crystal & case & theory & remark & result \\
\hline
gas-phase reaction MoOF4 + Si(NH2)4 → Mo(NHSi(NH2)3)(OH)F4 & second reactant: a molecular model of an amino group; surface modeled: silicon nitride & ωB97X-D3(BJ) & the new group bends back onto the metal, which a surface may not allow; a species has a lower, rearranged form & separation in the product of the hydrogen and nitrogen atoms whose bond was cleaved 3.22 Å; MBO of the broken H–N bond in the product 0.00; length of the new molybdenum–nitrogen bond in the reaction product 1.97 Å; Mayer bond order between the newly bonded Mo and N atoms in the product 1.11; length of the new hydrogen–oxygen bond in the reaction product 0.97 Å; Mayer bond order between the newly bonded H and O atoms in the product 0.93 \\
the transition state of the gas-phase protolysis Ti(N(CH3)2)4 + (CH3)3CNH2 → Ti((CH3)3CNH)(N(CH3)2)3 + HN(CH3)2 & singlet path & ωB97X-D3(BJ) & - & H-N distance (forming bond) 1.25 Å; BO_Mayer(H–N) of the forming bond 0.48 \\